Computed values

crystal & system & method & remark & result \\
\hline
reconstructed F-terminated amorphous Al₂O₃ & one impact of a neutral 35 eV Ar atom, incident along the normal, aimed at a point 0.1 Å from the highest Al atom, on a line that passes 0.84 Å from F 1.3 Å above the top and 0.10 Å from Al at the top, slab at 0 K, at the moment of the greatest force on the projectile & r²SCAN molecular dynamics & one trajectory, not a mean; a learned potential made the glass & force acting on the projectile 27.9 eV/Å; internuclear distance between the projectile and the closest F atom 1.56 angstrom; depth of the projectile relative to the highest host atom (positive below, negative above) -2.31 angstrom; projectile kinetic energy 21.30 eV \\
Si(111)–OH & one impact of a neutral 25 eV Ar atom, incident along the normal, aimed at a point 0.1 Å from the highest Si atom, on a line that passes 0.70 Å from H 2.1 Å above the top and 0.18 Å from O 1.7 Å above the top, slab at 0 K, at the moment of the greatest force on the projectile & r²SCAN molecular dynamics & one trajectory, not a mean & force acting on the projectile 27.9 eV/Å; internuclear distance between the projectile and the closest O atom 1.61 angstrom; depth of the projectile relative to the highest host atom (positive below, negative above) -2.97 angstrom; projectile kinetic energy 9.24 eV \\
a-SiO₂ surface model carrying 1.4 free OH per square nanometre & one impact of a neutral 25 eV Xe atom, incident along the normal, on a line that passes 0.34 Å from O 0.6 Å below the top and 1.46 Å from Si 1.2 Å below the top, slab at 0 K, at the moment of the greatest force on the projectile & r²SCAN molecular dynamics & one trajectory, not a mean; a learned potential made the glass & force acting on the projectile 11.7 eV/Å; internuclear distance between the projectile and the closest O atom 2.11 angstrom; depth of the projectile relative to the highest host atom (positive below, negative above) -0.97 angstrom \\
clean Mo(110) & one impact of a neutral 50 eV Ar atom, incident along the normal, aimed at a point 0.1 Å from the middle of the widest gap between the top atoms, on a line that passes 1.56 Å from Mo at the top and 1.72 Å from Mo at the top, slab at 0 K, at the moment of the greatest force on the projectile & r²SCAN molecular dynamics & one trajectory, not a mean & force acting on the projectile 71.4 eV/Å; internuclear distance between the projectile and the closest Mo atom 1.47 angstrom; depth of the projectile relative to the highest host atom (positive below, negative above) 0.89 angstrom; projectile kinetic energy 3.46 eV \\
clean W(110) & one impact of a neutral 5 eV H atom, incident along the normal, on a line that passes 0.87 Å from W at the top and 0.84 Å from W 2.1 Å below the top, slab at 0 K, at the moment of the greatest force on the projectile & r²SCAN molecular dynamics & one trajectory, not a mean; leaves out the loss to the electrons, which may be larger & force acting on the projectile 20.6 eV/Å; internuclear distance between the projectile and the closest W atom 1.23 angstrom; depth of the projectile relative to the highest host atom (positive below, negative above) -0.76 angstrom; projectile kinetic energy 3.67 eV \\
β-Si₃N₄(0001) slab carrying 6.0 OH and 6.0 NH per square nanometer & one impact of a neutral 25 eV Ar atom, incident along the normal, on a line that passes 1.51 Å from H 1.1 Å above the top and 0.44 Å from H 0.5 Å above the top, slab at 0 K, at the moment of the greatest force on the projectile & r²SCAN molecular dynamics & one trajectory, not a mean & force acting on the projectile 20.3 eV/Å; internuclear distance between the projectile and the closest N atom 1.78 angstrom; depth of the projectile relative to the highest host atom (positive below, negative above) -1.24 angstrom; projectile kinetic energy 10.76 eV \\
aminated monoclinic HfO2(001), with 3.8 bridging NH2 and 3.8 bridging OH per nm², after adding 3.8 HF per nm² & one impact of a neutral 25 eV Ar atom, incident along the normal, on a line that passes 0.12 Å from F 0.3 Å above the top and 1.94 Å from Hf 0.8 Å below the top, slab at 0 K, at the moment of the greatest force on the projectile & r²SCAN molecular dynamics & one trajectory, not a mean & force acting on the projectile 29.0 eV/Å; internuclear distance between the projectile and the closest F atom 1.55 angstrom; depth of the projectile relative to the highest host atom (positive below, negative above) -1.57 angstrom \\